YSe5 in Cmcm / HSE06+D3(BJ) (remark: doubtful: it includes the strain energy of another functional's geometry) / heat of formation -0.73 eV atom⁻¹
ordered Zn0.5Cd0.5S0.5Se0.25Te0.25 in Aem2 / PET-OMat-S (machine-learned potential) / heat of formation -0.61 eV atom⁻¹
NbMoAlC in P-3m1 / PET-OMAD-S (machine-learned potential) / heat of formation -0.39 eV atom⁻¹
TiNbAlC in P-3m1 / r2SCAN meta-GGA / heat of formation -0.73 eV atom⁻¹
Al3CoRu2 in P4/mmm / PET-OMat-S (machine-learned potential) / heat of formation -0.61 eV atom⁻¹
FeCoLiO3 in C2 / GGA-PBEsol (remark: doubtful: it relaxed to a cell whose proportions differ from the given one's by over 8%) / heat of formation -1.33 eV atom⁻¹
PtCuRuTa in Pmmm / GGA-PBEsol / heat of formation -0.38 eV atom⁻¹
ZnCoHfSc in P4mm, FM state / vdW-DF-cx (remark: doubtful: it includes the strain energy of another functional's geometry) / heat of formation -0.35 eV atom⁻¹
SrSO in Imm2 / RPA@r2SCAN / heat of formation -1.99 eV atom⁻¹
Hf2ZrGeS8 in Cmmm / SevenNet-l3i5 (machine-learned potential) / heat of formation -1.08 eV atom⁻¹
FeSbO4 in I41md / DFT-LDA (remark: doubtful: it includes the strain energy of another functional's geometry) / heat of formation -1.51 eV atom⁻¹
Ca2Pb (dicalcium plumbide) in Pnma / r2SCAN meta-GGA / heat of formation -0.72 eV atom⁻¹; vs measured: formation enthalpy -51.5 kcal/mol (298 K)